Simulation summary

## reaction [Zr(OH)2(H2O)6]²⁺ + C2H4O3 ⇌ [Zr(C2H3O3)(OH)(H2O)5]²⁺ + 2 H2O in aqueous solution, ligand, in any protonation state: glycolate
PBE0-D3(BJ)/SMD//B3LYP-D4 with no outer waters results
remark: not checked against measurements, and ωB97M-V/SMD's mean absolute error on binding constants is 9.3 log units
log10(Keq) at T = 25 °C: 5.1

## one Mn adatom on the Ta(110) surface biaxially compressed by 3%
DFT-PBEsol results
remark: not checked against measurements
hopping diffusion barrier E_hop along the lowest-barrier direction: 0.337 eV

## clean NiSi(010) surface (indexed in Pnma with b as the shortest axis), surface Ni atom (bonded to H and 5 Si, and to Si of the adsorbate; 0.2 Å above the adsorbate-free surface's top heavy atom) beside intact adsorbed SiH3(NMe2), coverage 0.89 per nm²
PBEsol ΔSCF on r2SCAN+rVV10 geometries results
remark: its lab check passed, but had no case like this; the thin slab distorts; the surface is metastable, as it has a lower form; its calibration, in a metal, may not carry over
Ni 2p3/2 core-level binding energy (CLBE, Fermi-level reference, aligned to one measured peak): 853.27 eV

## AlGaSb2 (P-4m2, tetragonal), iron replacing aluminum, an ordered alloy, in the growth that favours it most, with chemical potentials relative to the elements of -0.1 eV for Fe and -0.48 eV for Al
r2SCAN+rVV10 with HSE06 band edges results
remark: the defect may not keep this charge in a larger cell; not checked against measurements
defect formation energy at the valence band maximum (q = +1): 1.57 eV

## a shorted capacitor of wurtzite Al0.67Sc0.33N (0001) between Mo(110) electrodes, 8 cation planes thick, ordered alloy with zigzag chains of the rarer cation, bcc Mo strained to fit the film, abrupt single-domain model, with Al in place of the metal of the electrode's first plane at its top interface, at the top electrode
LDA on r2SCAN+rVV10 geometries results
remark: the same calculation in r2SCAN+rVV10 missed its lab check; an electrode reconstructed; includes any change in the interface's bonding
Φn(P away from electrode) − Φn(P toward electrode): -0.55 eV

## (10-10) surface of AlN with one NH2 group bonded to each outermost aluminum and one hydrogen atom to each outermost nitrogen, band of the antisymmetric Al-N stretch of N bonded to three Al and Hf (3 modes per cell) at the reacting site after the step N-H* + N-Hf(NH2)3* → (N)2Hf(NH2)2* + NH3 (earlier: HfCl4 binds at N-H and loses Cl as HCl, then NH3 replaces the grafted group's Cl with NH2, releasing HCl (three times)), 0.9 nm² cell
DFT-PBEsol results
remark: the product may have lower forms
average length of the stretching bonds: 1.865 Å

## monoclinic HfO2, complex formed by niobium replacing hafnium and tin replacing hafnium, charge 0, spin 1/2, about C1 symmetry, nucleus: O with 1 Nb at 2.16 Å and 3 Hf at 2.16 to 2.26 Å, 2.16 Å from the atom with the most spin
DD-PBE0 on HSE06 geometries results
isotropic ¹⁷O HFCC: 0.64 MHz
¹⁷O dipolar hyperfine coupling T (A∥ = a_iso + 2T): -4.39 MHz
quadrupolar coupling constant χ of oxygen-17: -1.13 MHz
site spin magnetisation (Voronoi-cell integration): 0.038 electrons

## α-Al2O3, complex formed by calcium replacing aluminum and nitrogen replacing oxygen, charge 0, atom: Al with 5 O at 1.77 to 2.16 Å and 1 N at 1.90 Å, 1.9 Å from the defect
DFT-r2SCAN results
Al Bader charge q (ground state): 2.49 e
Bader charge difference Δq of Al (defective minus pristine crystal): -0.02 e

## Al(CH3)3(ads) → Al(CH3)2(ads) + CH3(ads) on Rh(100)
r2SCAN+rVV10//rev-vdW-DF2 results
remark: the same calculation in rev-vdW-DF2 missed its lab check; it probably has a faster way to split
Ea from the adsorbed reactant: 0.08 eV
Ea,app (from the gas-phase reactant): -2.78 eV

## amorphous In-Ga-Zn oxide (In:Ga:Zn = 2:1:2), O atom (bonded to 2 In, 1 Ga and 1 Zn; 2.82 Å from the defect) at an O vacancy (charge 0; the missing O was bonded to 1 Ga and 3 Zn; nearest metals Zn at 1.2 Å, Ga at 1.9 Å, Zn at 2.3 Å, Zn at 2.6 Å and Zn at 3.6 Å)
HSE06 on r2SCAN geometries results
remark: such values missed their lab check; a learned potential made the glass; the sign means little, as η is near 1
C_Q(¹⁷O): 1.99 MHz

## Ni at the coincidence interface of Mo(110) with Ta-terminated WC-type TaN(0001), one solute atom per 1.05 nm², matched at 15:14 surface cells, rotated by 0.4°, TaN strained by 1.4% and -0.7%
RPBE results
remark: the same calculation in r2SCAN missed its lab check; an idealized interface, with no sites tried inside the TaN
change in Griffith work of interfacial separation per solute atom (Rice-Wang, negative if embrittling), solute on the TaN fracture surface: -0.76 eV

## CoSi2 (Fm-3m, cubic), randomly placed Pd atoms on Co sites, 2.9 per 100 lattice sites, or 9% of the Co sites
DFT-PBEsol results
density ρ: 5.18 g/cc
volume change relative to the perfect crystal with the same number of lattice sites (uncertainty at least 0.5 percentage points): 1.8 %

## aqueous OH⁻ etching of the ring Si–Si bond SiH(OH)-SiH2 in SiH(OH)(SiH2)5, a cluster model of a-Si, 3 further explicit waters, etchant at 1 mol/L, associative path
ωB97M-V/SMD//B3LYP-D4 results
remark: this method missed its lab check; the change with temperature is unreliable
overall free-energy barrier ΔG‡ (80 °C, largest climb from the reactants or any earlier minimum): 55.5 kJ/mol
log10 of the pseudo-first-order Eyring rate constant per bond in s⁻¹ at 80 °C and 1 mol/L etchant: 4.7

## elementary step SiIN(CH3)2* → N(CH3)2* + SiI* on Ti5Si3(0001) with mixed Si/Ti termination
rev-vdW-DF2 results
remark: not checked against measurements; the program warned about an electronic state
ΔE_rxn (species adsorbed separately): 0.11 eV

## (101)-oriented α-cristobalite SiO2 with a single-silanol surface concentration of 4.9 × 10¹⁴ cm⁻², C atom (in C8H21HfN2S; bonded to 3 H and C; one of 4 alike) of the adsorbed product of the step O-Hf(NEt2)3* + H2S → O-Hf(NEt2)2(SH)* + HNEt2 (earlier: Hf(NEt2)4 binds at O-H and loses NEt2 as HNEt2), coverage 0.61 per nm²
PBEsol ΔSCF on r2SCAN+rVV10 geometries results
remark: its lab check passed, but had no case like this; the product may have lower forms
C 1s binding energy (referenced to the vacuum level of the adsorbate-free surface, calibrated to one measured line): 289.86 eV

## AlHBr2 at Al-terminated ZrAl3(110) (D0₂₃ phase)
rev-vdW-DF2 results
remark: this method missed its lab check
Ead (negative = bound): -2.34 eV
formation energy E_f with respect to solid aluminum and gaseous HBr and H2: -3.98 eV